Calculated properties

Hf₂IrGe in P2₁/m by DFT-r2SCAN -> mass density 13.77 g/cc, signed distance to the hull of all other phases (positive above) 18 meV/atom, E_coh per atom 6.81 eV per atom, total DOS at the Fermi energy 0.66 per eV per atom
FrCsSe2 in Imm2 by DFT-r2SCAN -> computed VBM–CBM gap 1.54 eV
Y₄Cu₄O₉ in R3m by DFT-r2SCAN (remark: the magnetic order is undecided) -> largest site-resolved magnetic moment 0.43 μ_B, spontaneous magnetization 0.09 T, energy change from FM to the most stable non-FM ordering 0.0 meV per magnetic atom
rock-salt SnS by DFT-PBE -> magnetic moment per atom 0.00 μ_B/atom